Crystal & Space group & Case & Method & Magnetic moment [μB/atom] \\
\hline
CoNiCuAl3 & Pm & -2.25% biaxial strain in the (010) plane, other dimensions held & DFT-PBE & 0.09 \\
MnZn & Pm-3m & - & MS2 & 1.41 \\
beta-Fe2PO5 & I41/amd & +0.5% uniaxial strain along [110] & DFT-PBEsol & 0.00 \\
ReMn5Pt2 & P4/mmm & -3% biaxial strain in the (001) plane & DFT (LDA) & 0.29 \\
CrSe$_2$ & - & free-standing 2D crystal, +1% in-plane uniaxial strain perpendicular to the shortest lattice vector & DFT-PBE & 0.71 \\
Nb$_2$CrN$_3$ & Immm, No. 71 & external pressure of 3 GPa & DFT-PBEsol & 0.41 \\
ordered TiCl$_{1.5}$Br$_{1.5}$ & - & free-standing 2D crystal, +0.5% in-plane biaxial strain & PBE+rVV10L & 0.25 \\
Fe$_2$Co$_3$Au$_3$ & P4mm, No. 99 & - & DFT-r2SCAN & 1.48 \\
HfWTi$_2$O$_8$ & Imm2, No. 44 & -1.6% [010] uniaxial strain & DFT-r2SCAN & 0.17 \\
RbYCrO$_4$ & P4/nmm, No. 129 & - & DFT-r2SCAN & 0.00 \\
Na3Ca2VO6 & Fddd & - & DFT-r2SCAN & 0.00 \\
CdMnCl4 & - & sheet & DFT-PBEsol & 0.83 \\
CrTiCN & Pmmm, No. 47 & - & r²SCAN+rVV10 & 0.00 \\
VPtSe4 & P2/m & on the lattice of VPtS4 & DFT (LDA) & 0.18 \\
MnNb$_2$O$_6$ & P4$_2$/mnm, No. 136 & +1.6% [110] uniaxial strain, lateral dimensions fixed & DFT-PBEsol & 0.56 \\
MnCoPtNi & Pmmm, No. 47 & under biaxial strain of +4.5% in the (001) plane, other dimensions fixed & DFT-PBE & 1.58 \\